Computed values

compound; symmetry; case; functional; remark; highest-frequency Γ mode without LO–TO splitting [cm-1]
Ag4Pd4Ge; I4/mmm; -; HSE12s; without LO-TO splitting; 184
aluminum chloride; R-3; at 4.5 GPa; rVV10; without LO-TO splitting; 439
ordered SrRu2SiAs0.5P0.5; Amm2; -1% uniaxial strain along [010]; r²SCAN; without LO-TO splitting; 405
KBi2NbO6; C2/m; -; HSE06; without LO-TO splitting; 861